Simulation summary

PBEsol run on amorphous SiO2 surface with 2.1 trimethylsiloxy and 2.1 OH groups per nm², band of the antisymmetric Si-O stretch of OH bonded to Si (one mode per cell), in-plane cell area of 1.5 nm² (remark: not checked against measurements; one small patch, and a learned potential made the glass) finished: IR band intensity per simulation cell (electric field along the surface normal) = 8.6 km/mol
r2SCAN run on trigonal V2N (P-31m), Mg diffusing by the vacancy mechanism, occupying the V lattice site, associated with a missing V atom (remark: this method missed its lab check) finished: activation energy of diffusion at a fixed vacancy concentration = 2.48 eV